Calculated properties

| Crystal | Space group | System | Theory | Relative volume change [%] |
|---|---|---|---|---|
| Sn2Ag3Ni3 | P4mm, No. 99 | under 2 GPa pressure | PBEsol | -1.455 |
| Na2PdC2 | P-3m1 | at 2.5 GPa | r²SCAN | -5.807 |
| Nb2Si3C5 | R3m, No. 160 | under 6 GPa pressure | PBEsol | -2.741 |
| GdCoAgB2 | I-4m2 | at 8 GPa | PBEsol | -4.327 |
| Al2Ga3As3Sb2 | I-4m2, No. 119 | under 1.5 GPa pressure | PBE | -2.530 |
| RuIrCo | P3m1 | at 3 GPa | PBEsol | -0.948 |
| Bi2Te | P4/nmm | at 1 GPa | PBE+D3(BJ) | -2.157 |
| InBN2 | R3m, No. 160 | under 8 GPa pressure | PBE | -4.553 |
| LaYTi2O6 | P4/mmm | at 6 GPa | PBEsol | -2.751 |
| CoAg | R-3m | at 12 GPa | PBE | -7.517 |
| VYN2Br2 | R3m, No. 160 | under 1.5 GPa pressure | PBE+D3(BJ) | -3.187 |
| InLiCs2I6 | P4/mmm, No. 123 | under 2 GPa pressure | PBEsol | -9.685 |
| Cd2K4CS2 | P4/mmm, No. 123 | under 1.5 GPa pressure | PBE | -6.837 |
| Zr2HfO6 | P-3m1 | at 2.5 GPa | PBE | -1.017 |
| MnBi | P63/mmc | at 1.5 GPa | PBEsol | -2.231 |
| CdHgSTe | P4/mmm | at 4.5 GPa | PBEsol | -5.610 |